First-principles data

Task: estimate the ωB97X-D3(BJ) result for the gas-phase oxidative addition Ir(EtCp) + H2O → IrH(EtCp)(OH).
Answer: activation entropy ΔS‡ at 298 K and 1 bar (triplet pathway, relative to isolated reactants) -155.8 J/(mol K) and ZPE correction to ΔH‡ (triplet surface, relative to separated reactants) -2.0 kJ mol⁻¹

Q: What does ωB97X-D3(BJ) give for the protonolysis reaction RhCl3(g) + HI(g) → RhCl2I(g) + HCl(g) (remark: a ground state's spin is unsure)?
A: The entropy of activation at 298 K and 1 bar (singlet pathway, from separated reactants) is -142.8 J/(mol K) and the zero-point energy of the singlet transition state relative to the separated reactants is 1.8 kJ mol⁻¹.